Computed values

Within r²SCAN+U, La2NiCoO6 [P21/c] is found to have a signed distance to the hull of all other phases (positive above) of 13 meV/atom and a total DOS at the Fermi energy of 0.10 per eV per atom.

LuOs2 [Fd-3m] was studied in r2SCAN meta-GGA, where its signed distance to the hull of all other phases (positive above) equals 60 meV/atom.

RbIn2SbO6 [P1] was studied in r2SCAN meta-GGA, where its signed distance to the hull of all other phases (positive above) equals 32 meV/atom.

Within r²SCAN+rVV10, Th2IrCl2 [P-3m1] is found to have a signed distance to the hull of all other phases (positive above) of -30 meV/atom and a total DOS at the Fermi energy of 0.58 per eV per atom.

Within r²SCAN+D4, H$_{4}$POBr [P1] is found to have a signed distance to the hull of all other phases (positive above) of 130 meV/atom.

Within r²SCAN+rVV10, Tl$_{4}$YAgTe$_{4}$ [P2$_{1}$/m] is found to have a signed distance to the hull of all other phases (positive above) of 45 meV/atom.

Within r2SCAN meta-GGA, Ca$_{2}$Fe$_{3}$O$_{8}$ [P$\bar{1}$] is found to have a signed distance to the hull of all other phases (positive above) of 5 meV/atom.

Within r²SCAN+U, BaMn$_{3}$O$_{4}$ [P2$_{1}$/m] is found to have a signed distance to the hull of all other phases (positive above) of 62 meV/atom.

Fe2Mo3N6 [P-31m] was studied in r2SCAN meta-GGA, where its signed distance to the hull of all other phases (positive above) equals 82 meV/atom and its total DOS at the Fermi energy equals 0.28 per eV per atom.

Cs2AgAs2O7 [Cm] was studied in r2SCAN meta-GGA, where its signed distance to the hull of all other phases (positive above) equals 26 meV/atom and its E$_{coh}$ per atom equals 3.89 eV atom⁻¹.

Mn$_{2}$O(SO$_{4}$) [I4$_{1}$/amd] was studied in r²SCAN+U, where its signed distance to the hull of all other phases (positive above) equals 57 meV/atom.

CuNiBr$_{4}$ [Pc] was studied in r²SCAN+U+rVV10, where its signed distance to the hull of all other phases (positive above) equals 23 meV/atom.

Ni$_{2}$(PO$_{4}$)F [I4$_{1}$/amd] was studied in r²SCAN+U, where its signed distance to the hull of all other phases (positive above) equals -33 meV/atom.

CeFe8Ni4 [I4/mmm] was studied in r2SCAN meta-GGA, where its signed distance to the hull of all other phases (positive above) equals 48 meV/atom and its total DOS at the Fermi energy equals 0.60 per eV per atom.

Be$_{3}$Cd$_{2}$Si$_{5}$P$_{10}$ [C2] was studied in DFT (PBE), where its signed distance to the hull of all other phases (positive above) equals 51 meV/atom.

Within r2SCAN meta-GGA, BaMgTaN$_{3}$ [Imm2] is found to have a signed distance to the hull of all other phases (positive above) of 32 meV/atom.

K$_{2}$SiO$_{3}$ (potassium metasilicate) [C2/m] was studied in r²SCAN+rVV10, where its signed distance to the hull of all other phases (positive above) equals 34 meV/atom.

KAuO$_{2}$ (potassium aurate) [Immm] was studied in r²SCAN+rVV10, where its signed distance to the hull of all other phases (positive above) equals 35 meV/atom.

Cu$_{5}$Mn$_{4}$F$_{18}$ [C2] was studied in r2SCAN meta-GGA, where its signed distance to the hull of all other phases (positive above) equals 18 meV/atom.

YHBr [R$\bar{3}$m] was studied in r²SCAN+rVV10, where its signed distance to the hull of all other phases (positive above) equals -53 meV/atom and its total DOS at the Fermi energy equals 0.15 per eV per atom.

Within r2SCAN meta-GGA, ordered Mg$_{0.8}$Cd$_{0.2}$Te [R3m] is found to have a signed distance to the hull of all other phases (positive above) of 0 meV/atom.

Ba2CdZnO2S2 [I-4m2] was studied in r2SCAN meta-GGA, where its signed distance to the hull of all other phases (positive above) equals 71 meV/atom.

CoF$_{4}$ (cobalt tetrafluoride) [Fdd2] was studied in r²SCAN+U, where its signed distance to the hull of all other phases (positive above) equals 57 meV/atom.

LiGa2BrCl6 [Cc] was studied in r²SCAN+rVV10, where its signed distance to the hull of all other phases (positive above) equals 21 meV/atom.